Formula	Symmetry	Case	Theory	Surface energy [J/m2]
monoclinic chromium tantalum oxide CrTa12O33(10-1) surface	C2	non-spin-polarized	DFT-r2SCAN	1.01
orthorhombic barium bismuth indium selenide Ba2BiInSe5(100) surface	Pnma	-	r2SCAN+rVV10	0.40
CaNiGa3	I4mm	(112) surface, no spin	DFT-r2SCAN	1.01
monoclinic lanthanum scandium oxide La2Sc3O7(001) surface	C2/m	-	DFT-r2SCAN	1.30
cubic intermetallic LiRe2Al(331) surface	F-43m	-	DFT-r2SCAN	2.44
orthorhombic intermetallic Zr2W3Re(010) surface	Pmma	-	DFT-r2SCAN	3.18
trigonal cesium scandium sulfide CsSc2S3(0001) surface	P-3m1	-	DFT-r2SCAN	0.35
tetragonal sodium mercury telluride Na16Hg3Te8(213) surface	I4/mmm	-	r2SCAN+rVV10	0.34
monoclinic intermetallic Ca3Pt2(20-3) surface	C2/m	-	DFT-r2SCAN	0.59
BaHgTe2	P21/c	(001) surface	r2SCAN+rVV10	0.35
monoclinic As2P2S7(30-2) surface	P2_1/c	-	r2SCAN+rVV10	0.20
orthorhombic iridium platinum silicide IrPt3Si2(012) surface	Pmmm	-	DFT-r2SCAN	2.10